## Lu2TaNbO8 (P2, No. 3)
SevenNet-0 (machine-learned potential) results
remark: doubtful: it relaxed to a cell whose proportions differ from the given one's by over 8%
G_VRH: 50.60 GPa
VRH-averaged elastic modulus E: 132.4 GPa
Hill-averaged Poisson ratio: 0.309
polycrystalline longitudinal sound velocity: 4.713 km s⁻¹
transverse acoustic velocity v_T in polycrystalline form: 2.479 km s⁻¹
Θ_D (elastic): 354.3 K